## reaction Rh(acac)(CO)2* + H* → Rh(CO)2* + Hacac* on Rh(100), Hacac: acetylacetone (enol), acac: acetylacetonate
rev-vdW-DF2 results
remark: DFT didn't follow the whole path
Rh-O bond length in the transition state (breaking bond): 2.31 angstrom
O···H distance in the TS geometry (bond making): 1.35 angstrom
imaginary frequency of the transition state (magnitude, rigid slab): 1198 cm-1
net charge on the adsorbate at the saddle point (Bader partitioning): -0.71 e
ΔZPE‡ (forward): -0.09 eV